AlCl3 (C2/m, #12), isolated sheet, 2-layer
functional: PBE+D3(BJ)
electron affinity: 2.50 eV

(11-20)-oriented ordered GaAs0.5Sb0.5 surface (P3m1, #156), 8.4 Å thick film
functional: r²SCAN+D3(BJ)-ATM
electron affinity: 3.82 eV

Al8Te2Se3S3 (Cm, #8), isolated sheet, 2-layer
functional: LDA
remark: doubtful
electron affinity: 4.20 eV

Al4P2AsSb (R3m), (11-20) surface, 6.0 Å film
functional: HSEsol
remark: doubtful: the step to a band edge, which was taken from another method's bands, may not hold here
electron affinity: 5.01 eV

(11-20)-oriented ordered ZnS0.5Se0.5 surface (R3m, #160), 5.8 Å thick film
functional: HSE06@PBE
electron affinity: 3.40 eV

(010)-oriented Ge2N2O surface (Cmc2_1, #36), 5.8 Å thick film
functional: LDA
electron affinity: 5.27 eV

HfSSe (P2/m), sheet, 2 layers
functional: PBE+D3(BJ)
electron affinity: 5.21 eV

beta-GaSe (P63/mmc), sheet, 1 layer
functional: LDA
electron affinity: 3.87 eV
lab value: GaSe (phase not stated): electron affinity = 3.35 eV

ordered W0.5Mo0.5Se2 (Pmmn, #59), isolated sheet, 3-layer
functional: r²SCAN+rVV10
electron affinity: 4.04 eV

(100)-oriented ordered Sn0.25Si0.75 surface (Pmn2_1, #31), d_slab = 6.0 Å, hydrogen termination
functional: HSE06@PBE
electron affinity: 3.10 eV

(010)-oriented MgGeP2 surface (Pna2_1, #33), 16.3 Å thick film
functional: HSE06
electron affinity: 3.80 eV

MnPS3, neutral P monovacancy in a sheet, 30-atom simulation cell
functional: HSE03
remark: not the ground state; doubtful: the step to a band edge, which was taken from another method's bands, may not hold here
electron affinity: 5.51 eV

As2O3 (Fdd2, #43), isolated sheet, 3-layer
functional: PBE+D3(BJ)
electron affinity: 2.40 eV

Janus SnSSe (P3m1, #156), isolated sheet, number of layers: 1
functional: PBE+D3(BJ)
remark: doubtful
electron affinity: 5.05 eV

(100)-oriented rutile-type SiO2 surface, 6.4 Å thick film
functional: HSE06@PBE
electron affinity: 3.63 eV
lab value: SiO2 (amorphous): electron affinity = 0.9 eV (298 K)

GeSiO4 (Cmmm), (010) surface, 6.1 Å film
functional: HSE06@PBE
electron affinity: 5.11 eV

(11-20)-oriented ordered CdS0.8Se0.2 surface (R3m, #160), 6.2 Å thick film
functional: PW91
electron affinity: 3.78 eV

As (Cmce, #64), isolated sheet, 2-layer
functional: r²SCAN+D3(BJ)
electron affinity: 4.01 eV

zinc-blende SiGe (F-43m), (110) surface, 9.8 Å film, hydrogen-capped
functional: PBE0@PBE
electron affinity: 2.84 eV

ScAlN2 (C2/m), (010) surface, 4.5 Å film
functional: PW91
electron affinity: 3.44 eV

niningerite (MgS), (001) slab, 15.5 Å thick film
functional: LDA
electron affinity: 3.25 eV

(110)-oriented chalcopyrite SnCdP2 surface (I-42d, #122), 8.3 Å thick film
functional: optB88-vdW
electron affinity: 4.49 eV
lab value: SnCdP2 (chalcopyrite, I-42d): electron affinity = 4.41 eV

AsP (C2, #5), isolated sheet, 2-layer
functional: PBE+rVV10L
electron affinity: 4.17 eV

(110)-oriented WSiO4 surface (I4_1md, #109), 6.5 Å thick film
functional: PBEsol
electron affinity: 4.46 eV